First-principles data

DFT-PBEsol run on PbCdTe2 [R-3m], (11-20) surface, 4.4 Å film finished: VBM depth below vacuum = 4.9 eV
PBE0@PBE run on SrMgF4 [Cmc21], (010) surface, 14.7 Å film finished: VBM depth below vacuum = 10.2 eV